Calculated properties

Calculations on NbTiO4(100) surface (Cmmm, no. 65) (13.2 Å thick film) with SevenNet-l3i5 (machine-learned potential) yield a surface energy of 0.61 J/m2.

Calculations on GeZrO4(010) surface (P2_1/m, no. 11) (3.7 Å thick film) with MACE-MPA-0 (machine-learned potential) yield a surface energy of 0.51 J/m2.

With PBE, we obtain for rutile iridium(IV) oxide(001) surface (6.3 Å thick film) (remark: doubtful: it includes the strain energy of another functional's geometry) a surface energy of 2.30 J/m2.

Calculations on CsCl-type rubidium bromide(110) surface (Pm-3m, no. 221) (14.4 Å thick film) with PET-OMat-S+D3(BJ) (machine-learned potential) yield a surface energy of 0.26 J/m2.